{"formula": "As dangling bond (backed by two Ga and one In) with added OH near the interface of Al2O3 on In0.5Ga0.5As(110)", "case": "1.0 Å into the In0.5Ga0.5As from interface 2, the lower (110) face of In0.5Ga0.5As against Al2O3", "xc": "HISS", "remark": "one site in one model; the site was built around H, so may be tight; a lower structure may be missing; the passivant also bonds to other atoms; not checked against measurements", "ΔE_pass vs. O2 and H2 molecules, Fermi level at the In0.5Ga0.5As midgap (exothermic < 0) [eV]": -1.93, "passivation reaction energy (negative if exothermic) from H2O, releasing 1/2 H2, Fermi level at mid-gap of In0.5Ga0.5As [eV]": 0.83}
{"formula": "a Si dangling bond (backed by three C) with added OH near the interface of SiO2 on the polar faces of 4H-SiC (model 3)", "case": "0.7 Å into the 4H-SiC from interface 1, the Si face, (0001), of 4H-SiC against SiO2", "xc": "HSE06", "remark": "one site in one model; the site was built around H, so may be tight; a lower structure may be missing; its depth differs with its charge; not checked against measurements", "passivation reaction energy (negative if exothermic) exchanging atoms with O2 molecules and H2 molecules (Fermi level at mid-gap of 4H-SiC) [eV]": -5.04, "passivation energy using H2O, liberating 1/2 H2, negative when exothermic, with EF at gap centre of 4H-SiC [eV]": -2.42}